Computed values

With ab initio molecular dynamics (r²SCAN, at a learned potential's melting point), we obtain for orthorhombic Ca5Al2Bi6 [No. 55] (remark: with its light atoms made heavier) an average atomic diffusion coefficient in the melt at the calculated melting point (AIMD) of 1.3 10⁻⁵ cm²/s.
Calculations on B2 CaTl with ab initio molecular dynamics (r²SCAN, at a learned potential's melting point) (remark: with its light atoms made heavier) yield an average atomic diffusion coefficient in the melt at the calculated melting point (AIMD) of 2.6 10⁻⁵ cm²/s.
With ab initio molecular dynamics (r²SCAN, at a learned potential's melting point), we obtain for ThCr2Si2-type LaIr2Si2 (remark: with its light atoms made heavier) an average atomic diffusion coefficient in the melt at the calculated melting point (AIMD) of 1.8 10⁻⁵ cm²/s.